| Formula | Symmetry | Theory | ⟨mh*⟩ [m0] |
|---|---|---|---|
| Li5SbO5 | C2/m | r²SCAN, averaged at 300 K, over all directions | 1.85 |
| Ag2Zn2SiO5 | C2 | r²SCAN, averaged at 300 K, over all directions | 5.93 |
| KTl3Cu4O4 | C2 | r²SCAN+U, without spin-orbit coupling, averaged at 300 K, over all directions | 2.15 |
| Mg4SiN4 | Cmcm | r²SCAN, without spin-orbit coupling, averaged at 300 K, over all directions | 1.99 |